{"formula": "α-cristobalite SiO2(101) with 4.9 single silanols per nm²", "case": "etch step (*O)Si(CH3)3 + HCl(g) → *OH + SiCl(CH3)3(g) (HCl breaking the last Si-O back bond), 1.63 nm² cell", "xc": "HSE06-D3(BJ)//r2SCAN+rVV10", "remark": "not checked against measurements", "pre-reaction adsorption energy (negative = favorable) [eV]": -0.26, "ΔE_rxn with reactants and products at infinite separation [eV]": 0.30, "adsorbed product complex energy with respect to the isolated reactants [eV]": -0.27, "desorption energy E_des of the volatile product [eV]": 0.57}
{"formula": "fluorinated wurtzite ZnO (10-10) surface with an F coverage of 11.9 nm⁻²", "case": "ligand transfer F* + SnCl4 → Cl* + SnFCl3, which hands Cl to a top Zn atom (originally bonded to 4 F and 1 O), 1.34 nm² surface cell", "xc": "ωB97M-V//r2SCAN+rVV10", "remark": "not checked against measurements; the surface is metastable, as it has a lower form", "pre-reaction adsorption energy, negative for a bound state [eV]": -0.94, "ΔE (separated reactants → separated products) [eV]": -0.22, "final-state energy before desorption, relative to the separated reactants [eV]": -1.26, "desorption energy of the volatile product [eV]": 1.04}
{"formula": "(2×1)-reconstructed Si(100) carrying one Cl on every dimer atom", "case": "etch step Cl(g) → Cl (on the site's own Si), with the surface's Ge-Si (the named bond) parted (the first reaction of Cl• near the Si-Ge back bond of (*Ge)(*Si)SiCl2; once the site has reacted with 1 Cl2; Ge in place of one of the site's Si neighbours), 1.18 nm² surface cell", "xc": "RPBE//r2SCAN+rVV10", "remark": "not checked against measurements; includes the strain of a crowded layer; without the halogen atom's spin-orbit coupling", "pre-reaction adsorption energy, negative for a bound state [eV]": -0.23}
{"formula": "otherwise clean GaN(10-10) under −3.0% in-plane strain", "case": "reaction NH3(g) + CH3* → NH2* + CH4(g) (exchange with a surface group; the molecule's H atom bonds to the surface group's C atom, and the rest of the molecule stays on the surface) at a surface Ga atom, N-H at a neighbouring site, 1.24 nm² periodic surface cell", "xc": "HSE06-D3(BJ)//r2SCAN+rVV10", "remark": "not checked against measurements", "adsorption energy prior to reaction, negative for binding [eV]": -1.76, "energy of the separated products relative to the separated reactants [eV]": -0.69, "product-complex energy relative to the separated reactants (products adsorbed, not yet desorbed) [eV]": -0.99, "desorption energy of the gas-phase product [eV]": 0.30}
{"formula": "β-phase Si3N4(0001) with surface group densities of 6.0 nm⁻² (NH2) and 6.0 nm⁻² (NH)", "case": "reaction N-H* + GaEt3 → N-GaEt2* + C2H6 (first ligand exchange), 1.50 nm² surface cell", "xc": "ωB97M-V//r2SCAN+rVV10", "remark": "not checked against measurements", "adsorption energy prior to reaction, negative for binding [eV]": -1.23, "energy of the separated products relative to the separated reactants [eV]": -0.93, "reaction energy ΔE, separated reactants → separated products, at the most favorable site found [eV]": -1.21, "product-complex energy relative to the separated reactants (products adsorbed, not yet desorbed) [eV]": -1.25, "desorption energy of the gas-phase product [eV]": 0.32}
{"formula": "monoclinic HfO2(-111) ALD starting surface with 2.3 terminal hydroxyls and 2.3 bridging hydroxyls (OH) per nm²", "case": "reaction O-HfCl3* + H2O → O-HfCl2(OH)* + HCl (co-reactant's ligand exchange; following O-H* + HfCl4 → O-HfCl3* + HCl; the grafted Hf is bonded to two O and one OH of the surface), 1.31 nm² surface cell", "xc": "rev-vdW-DF2//r2SCAN+rVV10", "remark": "not checked against measurements", "adsorption energy prior to reaction, negative for binding [eV]": -1.28, "energy of the separated products relative to the separated reactants [eV]": -0.14}
{"formula": "pristine NiSi(010) (Pnma, b < a, c)", "case": "etch step CCl4(g) → CCl2 (on 2 Ni) + 2 Cl (each on 1 Si), where the CCl2 is held only through its Cl, with no bond from its C to the surface (CCl4 breaking its C-Cl bond), 1.13 nm² surface cell", "xc": "RPBE//r2SCAN+rVV10", "remark": "not checked against measurements; the surface is metastable, as it has a lower form", "pre-reaction adsorption energy, negative for a bound state [eV]": 0.27}
{"formula": "clean Si(001)-2×1", "case": "reaction AsH3(g) → AsH2* + H* (dissociative adsorption; AsH2 goes to the Si atom and H to the Ge atom) at the two atoms of one dimer (bare Si and bare Ge), 2.36 nm² cell", "xc": "rev-vdW-DF2//r2SCAN+rVV10", "remark": "not checked against measurements", "adsorption energy prior to reaction, negative for binding [eV]": -0.91, "energy of reaction, from isolated reactants to product [eV]": -1.79}
{"formula": "H-terminated Ge(110) except at the reaction site", "case": "reaction SiH2Cl2(g) → SiH2Cl* + Cl* (dissociative adsorption) at two bonded surface atoms (bare Ge and bare Ge), 1.36 nm² surface cell", "xc": "HSE06-D3(BJ)//r2SCAN+rVV10", "remark": "not checked against measurements", "adsorption energy prior to reaction, negative for binding [eV]": -0.50, "energy of reaction, from isolated reactants to product [eV]": -1.79}
{"formula": "free sheet of graphene", "case": "etch step O3(g) → O (on 2 C) + O2 (near the surface, with no covalent bond to it) (O3 breaking its O-O bond), 1.30 nm² surface cell", "xc": "RPBE//r2SCAN+rVV10", "remark": "not checked against measurements; its electronic state is in doubt", "pre-reaction adsorption energy, negative for a bound state [eV]": -0.07, "reaction energy referenced to the separated reactants [eV]": -0.12}
{"formula": "fluorinated monoclinic ZrO2(-111), with 18.0 F per nm²", "case": "etch step *ZrF4 + HF(g) → *ZrF4-F + H (on 1 O) (HF splitting its H-F bond), at a site with one Zr that starts bonded to O at 1.97, O at 1.99, O at 2.24, F at 2.02, F at 2.07, F at 2.16 and F at 2.36 Å, 1.33 nm² cell", "xc": "HSE06-D3(BJ)//r2SCAN+rVV10", "remark": "not checked against measurements; the surface is metastable, as it has a lower form", "pre-reaction adsorption energy (negative = favorable) [eV]": -0.67}
{"formula": "otherwise H-saturated 4H-SiC(000-1)", "case": "reaction SiCl4(g) → SiCl3* + Cl* (dissociative adsorption) at two neighbouring top atoms (bare C and bare C), 0.98 nm² surface cell", "xc": "r2SCAN+rVV10", "remark": "not checked against measurements", "adsorption energy prior to reaction, negative for binding [eV]": -0.39, "energy of reaction, from isolated reactants to product [eV]": -2.49}
{"formula": "clean Si0.75Ge0.25(001)-2×1, strained to the lattice of Si (−1.0%)", "case": "reaction SiH3CH3(g) → SiH2CH3* + H* (dissociative adsorption) at the two atoms of one dimer (bare Si and bare Si), 2.36 nm² cell", "xc": "HSE06-D3(BJ)//r2SCAN+rVV10", "remark": "not checked against measurements; one random arrangement of the alloy", "adsorption energy prior to reaction, negative for binding [eV]": -0.79, "energy of reaction, from isolated reactants to product [eV]": -2.36}